Computed values

isolated slab with 6 metal-atom layers built from bulk P21/c ZrO2 in the (010) orientation, clean surface, 2×1 supercell by r²SCAN+rVV10 (remark: not checked against measurements) → polar displacement of the cations relative to the anions in the film's middle (in-plane magnitude) 0.046 Å, polar displacement of the cations relative to the anions in the film's middle (out-of-plane magnitude) 0.000 Å
F on O's site in amorphous In-Ga-Zn oxide (In:Ga:Zn = 4:1:1), at an O site originally bonded to Zn at 2.02 Å, In at 2.16 Å, In at 2.16 Å, In at 2.39 Å, Fermi level at the conduction band minimum, against ½F2 and ½O2 by DD-PBE0 (remark: a learned potential made the glass; not checked against measurements; one site in one model) → formation energy (charge +1) -1.01 eV, formation energy (charge -1) 0.00 eV
molecular O2 trapped interstitially in an amorphous In/Ga/Zn oxide, In:Ga:Zn = 2:3:1, charge -1, as a superoxide ion, with O bonded to Ga at 2.13 Å, and O bonded to Ga at 2.12 Å, Zn at 2.18 Å by DFT-r2SCAN (remark: a learned potential made the glass) → O-O bond length 1.332 Å, highest harmonic wavenumber of the defect's atoms, with the host held 1154 cm-1, mean Bader charge of that O -0.41 e
gas-phase reaction AlCl2(acac) → AlCl(acac) + Cl, acac: acetylacetonato by a collision-limit estimate on ωB97M-V//PBE0-D3(BJ) (remark: not checked against measurements) → log10 of an upper bound on the high-pressure rate constant in s⁻¹ (200 °C) -42.0, log10 of an upper bound on the high-pressure rate constant in s⁻¹ (300 °C) -31.7, log10 of an upper bound on the high-pressure rate constant in s⁻¹ (400 °C) -24.4
clean Ru(0001), reaction PhSH → S* + C6H5* + H* (in which further bonds part too; PhSH = benzenethiol), 1.01 nm² supercell by rev-vdW-DF2//r²SCAN+rVV10 (remark: not checked against measurements; other bonds change too) → reaction energy (from the separated reactants to the adsorbed products) -5.07 eV
Y-substituted wurtzite GaN (33.3% cation-site substitution), (0001) film, biaxial strain ε = +1%, one quasi-random cation arrangement in a Ga32Y16N48 cell by DFT-r2SCAN (remark: the same calculation in r2SCAN+rVV10 missed its lab check) → optical permittivity perpendicular to c 6.04, optical permittivity along c 6.04
lone cesium atom on a free-standing one-layer 1H-MoSe2 membrane with one vacant Se column (two Se atoms missing), adatom at its adsorption site, supercell with 79 sheet atoms by r²SCAN+rVV10 → highest filled level relative to the vacuum (on the atom's side) -4.15 eV, lowest empty level relative to the vacuum (on the atom's side) -3.56 eV
bare TiN(100) slab, reaction [Cl]* + Ru(EtCp)2 → EtCp* + [Cl]Ru(EtCp) (Ru(EtCp)2 = bis(ethylcyclopentadienyl)ruthenium) at a full inhibitor layer of trichloro(propyl)silane (bound by Si(nPr)Cl3 → SiC3H7Cl2* + Cl*; 1.7 per nm²), less one molecule per cell,, at a gas pressure of 10 Pa, in a 1.78 nm² simulation cell by transition-state theory on rev-vdW-DF2//r²SCAN+rVV10 (remark: not checked against measurements; no saddle was found; the products lie above the transition state; with estimated vibrations) → log10 of the reaction probability per collision (250 °C) -29.4
solid Co (P63/mmc), etch reaction Co(s) + 2 HCl(g) + 2 PMe3(g) → CoCl2(PMe3)2(g) + H2(g) by rev-vdW-DF2//r²SCAN+rVV10 (remark: only r2SCAN+rVV10 has a lab check's verdict; another spin state is close in energy) → overall reaction energy per atom removed -1.36 eV
bond-switch-generated a-SiO2 of normal density, one CO molecule, lowest-energy site in one cell, centered 3.27 Å from the nearest atom of the pristine glass, shortest contact C–O 3.09 Å by r²SCAN on r²SCAN+rVV10 geometries (remark: not checked against measurements; the glass is a bond-switching model) → solution energy (from the free gas, negative if bound) -0.11 eV
zinc blende Al0.67Sc0.33N with compensating vacancies on 2.08% of the cation sites and compensating vacancies on 2.08% of the N sites, stress-free, one quasi-random Al31Sc16N47 cell by DFT-PBEsol → lattice constant a 4.540 Å
near-interface Ga dangling bond backed by three N, Si3N4 on the polar faces of GaN, in the GaN, 0.6 Å away from interface 1 with Si3N4, gallium face (0001) by DFT-r2SCAN (remark: one site in one model; the same calculation in HSE06 failed its lab check on Si and SiC) → transition level above valence band of GaN (+1/0) 1.88 eV
gaseous BaS, name: barium monosulfide by CCSD(T)//ωB97X-D3(BJ) (remark: not checked against measurements) → vertical ionization energy 6.60 eV, adiabatic ionization energy 6.36 eV, vertical electron affinity 0.77 eV, adiabatic electron affinity 0.87 eV, anion vertical detachment energy 0.85 eV
aqueous [GaCl2(H2O)4]⁺, octahedral, singlet by ωB97M-V/SMD//B3LYP-D4 with no outer waters → intrinsic atomic orbital charge on Ga 1.06 e, mean intrinsic atomic orbital charge per Cl ligand -0.47 e, mean intrinsic atomic orbital charge per water ligand 0.22 e, intrinsic atomic orbital charge on the most positive H 0.446 e
clean (110) surface of RuAl, N atom (in C5H16NSi2; bonded to H and 2 Si, and to Ru of the surface) of reacted SiMe3(NHSiMe3) (split into C5H16NSi2 (on Ru) and CH3 (on Ru)), surface concentration Γ = 1.00 nm⁻² by PBEsol ΔSCF on r²SCAN+rVV10 geometries (remark: its lab check passed, but had no case like this; other products may be lower) → core-level N 1s binding energy (from the Fermi level, calibrated to one measured line) 398.10 eV
clean Mo(110), MoO2Cl2 adsorbed on a full inhibitor layer of hexamethyldisilazane (bound by SiMe3(NHSiMe3) → SiC3H10N* + SiC3H9*; 1.3 per nm²), 1.54 nm² supercell by transition-state theory on optB88-vdW//r²SCAN+rVV10 (remark: not checked against measurements; the adsorbed precursor is ionized, so this holds only at about one per cell; with estimated vibrations) → Arrhenius activation energy of molecular desorption (400 °C) 0.52 eV, log10 of the rate constant of molecular desorption in s⁻¹ (250 °C) 11.4, log10 of the rate constant of molecular desorption in s⁻¹ (400 °C) 12.5, log10 of the rate constant of molecular desorption in s⁻¹ (550 °C) 13.2
monoclinic Ga2O3, substitutional Cr impurity at the Ga site, octahedral Ga site, neutral, 3 unpaired electrons, 1e20 defects/cm³, axes b < c < a by HSE06 (partly with r²SCAN force constants) + T-matrix and Boltzmann transport (remark: the same calculation in r2SCAN missed its lab check; leaves out scattering by the defect's spin or reorientation) → lattice thermal conductivity at 300 K (along a) 12.1 W/(m K), lattice thermal conductivity at 300 K (along b) 19.3 W/(m K), lattice thermal conductivity at 300 K (perpendicular to a and b) 16.2 W/(m K)
bare α-Al2O3 (0001) substrate, surface Al atom (bonded to 6 O; 0.7 Å below the adsorbate-free surface's top heavy atom) beside reacted HCOOH (split into CHO2 (on Al) and H (on O)), surface concentration Γ = 0.73 nm⁻² by HSE06 ΔSCF on r²SCAN+rVV10 geometries (remark: its calibration, in a metal, may not carry over; other products may be lower) → core-level Al 2p3/2 binding energy (from the vacuum level of the adsorbate-free surface, calibrated to one measured line) 78.67 eV
attack of aqueous HF on Si(GeH3)(SiH3)2–H (molecular model of SiGe) with Si–H bond rupture, 1 M etchant, 3 more waters treated explicitly, associative channel by r²SCAN-D4/SMD//B3LYP-D4 (remark: this method missed its lab check) → Gibbs energy of the reactant complex relative to the separated reactants (25 °C) 31.3 kJ/mol, Gibbs energy of the intermediate relative to the separated reactants (adduct, 25 °C) 78.3 kJ/mol, Gibbs energy of the second transition state relative to the separated reactants (Si-H breaks and H transfer, 25 °C) 78.4 kJ/mol, Gibbs energy of the product complex relative to the separated reactants (25 °C) -13.8 kJ/mol
amorphous SiOₓ with x = 1.75 (modelled as Si40O70), one Ar atom, at one cell's bottleneck, in a ring of 7 Si and 7 O atoms, centred 1.89 Å from the nearest atom of the undisturbed glass, closest contact Ar to O 2.57 Å by transition-state theory on r²SCAN+rVV10 (remark: not checked against measurements; the glass is a bond-switching model; may hold only below about 10^5 Pa; uncertain by an order of magnitude or more; a real film may be far more permeable) → log10 of the permeability in mol/(m s Pa) (that cell's, dilute gas, 25 °C) -39.9
non-crystalline In2O3, O atom (bonded to 4 In; 2.91 Å from the defect) at an O vacancy (charge 0; the missing O was bonded to 3 In; nearest metals In at 1.5 Å, In at 2.0 Å, In at 2.3 Å, In at 3.4 Å and In at 3.6 Å) by HSE06 on r²SCAN geometries (remark: such values missed their lab check; a learned potential made the glass; it may ionize in a larger cell) → quadrupole coupling C_Q of ¹⁷O 4.70 MHz
SiO2 etching in water (cluster Si(OSiH3)(OH)2-OSiH3, Si-O bond broken by 2 HF), microsolvated by 3 additional H2O, c(preassociated etchant) = 1 mol/L, associative path by ωB97M-V/C-PCM//B3LYP-D4 (remark: this method missed its lab check; in ωB97M-V/SMD it lies below a neighboring minimum, so is no barrier from that side) → Gibbs energy of the second transition state relative to the separated reactants (H transfer, 25 °C) 44.2 kJ/mol
N occupying the oxygen site in amorphous 2:1:3 In-Ga-Zn oxide, for EF at the conduction band minimum and ½N2 and ½O2 reservoirs, at the oxygen site formerly bound to zinc at 1.98 and 2.08 Å and indium at 2.17 and 2.22 Å by DD-PBE0 (remark: a learned potential made the glass; not checked against measurements, and a related check on crystals missed; one site in one model) → formation energy (charge +1) 6.17 eV, formation energy (charge -1) 3.84 eV
N(CH3)2 adsorbed on Si-terminated ZrSi2(021) (axes c < a < b) by r²SCAN+rVV10//rev-vdW-DF2 (remark: the same calculation in rev-vdW-DF2 missed its lab check) → formation energy (against CH4(g), NH3(g) and H2(g)) 0.63 eV
solution-phase reaction C2H5NO2 + [Si(C2H4NO2)(OH)5]²⁻ → H2O + [Si(C2H4NO2)2(OH)4]²⁻ (solvent: water), ligand, in any protonation state: glycinate by ωB97M-V/SMD//B3LYP-D4 with no outer waters (remark: not checked against measurements, and ωB97M-V/SMD's mean absolute error on binding constants is 8.1 log units) → log10 of the equilibrium constant at 25 °C 2.5, standard Gibbs energy of reaction at 25 °C -14.2 kJ/mol
reaction of [VO2(OH)2]⁻ with C4H6O6 in water to give [VO2(C4H4O6)(H2O)]⁻ and H2O, ligand, in any protonation state: L-tartrate by ωB97M-V/SMD//B3LYP-D4 with no outer waters (remark: not checked against measurements, and ωB97M-V/SMD's mean absolute error on binding constants is 8.1 log units) → log10 of the equilibrium constant at 25 °C 2.2, standard Gibbs energy of reaction at 25 °C -12.7 kJ/mol
the gas-phase protolysis WCl5 + N2H4 → W(NH2NH)Cl4 + HCl by ωB97M-V//ωB97X-D3(BJ) (remark: this method missed its lab check on transition metals' reaction enthalpies; strong spin-orbit coupling is left out) → reaction enthalpy at 298 K -55.0 kJ/mol, Gibbs energy of reaction at 100 °C and 1 bar -49.3 kJ/mol, Gibbs energy of reaction at 200 °C and 1 bar -48.3 kJ/mol, Gibbs energy of reaction at 300 °C and 1 bar -47.5 kJ/mol, Gibbs energy of reaction at 400 °C and 1 bar -46.8 kJ/mol
gaseous i-Si4H10, name: isotetrasilane by ωB97X-D3(BJ) → Hirshfeld charge on the central Si atom 0.04 e, Hirshfeld charge on the lone H on the central Si -0.06 e, Hirshfeld charge on each silyl ligand 0.00 e
SiO2 on Si(110) (model 2), O atom (bonded to 3 Si at 1.77 to 1.91 Å; 1.8 Å from the defect's centre; 3.1 Å into the amorphous SiO2 from the interface) at a Si dangling bond (backed by three O) (charge +1; 3.2 Å into the amorphous SiO2 from the interface) in a stack by r²SCAN ΔSCF on HSE06 geometries (remark: atoms' shifts narrowly missed their lab check; one small model of the interface) → core-level O 1s binding-energy shift (relative to the mean line inside the amorphous SiO2 without the defect) 2.16 eV
Sc- and F-doped o-ZrO2 (Pca2₁), Sc on 3.12% of cation sites and F on 1.56% of anion sites, stress-free, single Zr31ScO63F special quasirandom structure, collective polarization reversal through the Pbcm intermediate with oxygen crossing the cation planes by r²SCAN+rVV10 → volume per cation site (at the transition state) 33.07 Å³, theoretical band gap (at the transition state) 4.52 eV
gas-phase dissociative electron attachment e⁻ + SnMe3(acac) → SnMe2(acac)⁻ (rearranged) + CH3, acac: acetylacetonato by ωB97M-V//ωB97X-D3(BJ) (remark: not checked against measurements) → thermochemical threshold energy at 0 K 0.63 eV
the reaction Rh(C2H4)2Cp(g) + 1/4 CH3OH(g) → Rh(s) + 2 C2H4(g) + 5/2 C2H2(g) + 1/4 CO(g) + 1/2 H2(g) by optB88-vdW//rev-vdW-DF2 (remark: this method missed its lab check, putting depositions too far uphill) → electronic reaction energy 5.72 eV, reaction free energy with each gas at 1 bar (200 °C) 2.26 eV, reaction free energy with each gas at 1 bar (300 °C) 1.63 eV, reaction free energy with each gas at 1 bar (400 °C) 1.00 eV